Simulation summary

NiPS3 (C2/m, monoclinic), Vac(Ni)⁰, calculated in a cell of 30 atoms by rVV10 → average outward movement of the atoms coordinating the defect site 0.105 Å, maximum displacement of a host atom from its unrelaxed position 0.136 Å